Computed values

* Se7 Te1 W4 (space group #156), +2% biaxial strain in the (0001) plane: optB88-vdW computed smallest valence-to-conduction band gap at the same k-point 0.900 eV